{"formula": "Ca2CoO6Ru", "sg": "P21/c, no. 14", "xc": "r2SCAN meta-GGA", "ρ_calc [g/cm³]": 5.21, "decomposition energy (negative if stable) [meV/atom]": 17, "cohesive energy (E_coh) [eV per atom]": 5.32}
{"formula": "FeHPO4", "sg": "P21", "xc": "r2SCAN+U", "ρ_calc [g/cm³]": 3.40}
{"formula": "hafnium nitride", "sg": "P63/mmc, no. 194", "xc": "r2SCAN meta-GGA", "total magnetic moment per atom [μB/atom]": 0.00}
{"formula": "BaBeH4O4", "sg": "I41/a, no. 88", "xc": "r2SCAN+rVV10", "calculated Eg [eV]": 5.55}
{"formula": "CaLu2O4", "sg": "R-3m, no. 166", "xc": "HSE06 hybrid DFT", "calculated Eg [eV]": 5.64}
{"formula": "Pt2Th", "sg": "I4/mmm, no. 139", "xc": "r2SCAN+D4", "enthalpy of formation [eV per atom]": -1.31}
{"formula": "CaF4Fe2Te", "sg": "R-3m, no. 166", "xc": "r2SCAN+U", "maximum on-site magnetic moment [μ_B]": 3.40, "saturation magnetisation μ_0M_s [T]": 0.00, "magnetic energy difference ΔE = E_other − EFM (lowest-energy other order) [meV per magnetic atom]": -69}
{"formula": "Lu3O6Y", "sg": "R3, no. 146", "xc": "HSE06 hybrid DFT", "enthalpy of formation [eV per atom]": -3.64}
{"formula": "Cs2P4O11", "sg": "C2", "xc": "r2SCAN meta-GGA", "calculated Eg [eV]": 5.96}
{"formula": "As2SbSn", "sg": "R-3m, no. 166", "xc": "r2SCAN meta-GGA", "mean atomic volume [Å3/atom]": 24.2}
{"formula": "Li5O8V3", "sg": "R-3m, no. 166", "case": "double counting: following, kelvin: 600", "xc": "PBEsol+DMFT at 600 K, paramagnetic", "Eg (DMFT, paramagnetic) [eV]": 0.0, "largest long-lived local moment along one axis in paramagnetic DMFT [μ_B]": 0.9, "largest equal-time local moment ⟨m_z²⟩^(1/2) from dynamical mean-field theory (DMFT) [μ_B]": 1.69}
{"formula": "Fe(OH)3·H2O", "sg": "Pc, no. 7", "xc": "r2SCAN+U+rVV10", "enthalpy of formation [eV per atom]": -1.21}